First-principles data

crystal; space group; method; remark; ΔH_mix relative to GeN2 (Pa-3) and GeP2 (Pa-3) [meV atom⁻¹]
Ge4 N3 P5; R3; PBEsol+D3(BJ); doubtful: it includes the strain energy of another functional's geometry; 161.1